First-principles data

When defect complex V_O + 2 H near the heterointerface of an amorphous HfO2 film on amorphous SiO2 (5.5 Å into the a-HfO2 from interface 1) is calculated with r2SCAN meta-GGA (remark: one site in one model; the same calculation in HSE06 missed its lab check), the ε(+2/0) − E_VBM, a-HfO2 is 2.83 eV.
We ran r2SCAN meta-GGA on an O vacancy with added H near the interface of amorphous HfO2 on amorphous Al2O3 (1.9 Å into the amorphous HfO2 from interface 1) (remark: one site in one model; a metastable level in HSE06; the passivant doesn't stay bonded at the defect; a nearby site is lower; a lower state of another sort isn't counted; includes a wider rearrangement of the stack; its depth differs with its charge; the same calculation in HSE06 missed its lab check) and found that its ε(+3/+2) − E_VBM, a-HfO2 is 3.96 eV and its ε(+2/+1) − E_VBM, a-HfO2 is 0.04 eV.